cubic BAs (space group F-43m), C on As's site next to C on As's site, charge 0, Cs symmetry, local vibrational mode: the 9th highest of 12 found about its light atoms, in a phonon gap by r²SCAN (remark: its lab check passed, but had no case like this; the structure may be metastable in r2SCAN; a nearby empty level may soften the modes too much; further local modes may be missing) → Δω$_{harm}$ (¹²C→¹³C at both defect C atoms) -6.1 cm^-1
porous organosilicate glass (SiCOH) with two methyl groups to three Si (modelled as Si27C18O45H54), reaction Si-O + CH3OH → Si-OCH3 + H-O of one molecule with one Si-O bond, at one 1.61 Å bond picked for a low transition state, with the attacked Si bonded to 4 O, and the leaving O to 2 Si at an angle of 148° to the bond by r2SCAN on r2SCAN+rVV10 geometries (remark: barely checked against measurements; the glass is a bond-switching model; probably about 0.2 eV too low, to judge by coupled cluster on molecules) → transition-state energy relative to the gas-phase molecule and pristine glass 1.02 eV, activation barrier ΔE‡ referenced to the molecule's most stable precursor state at the bond 1.10 eV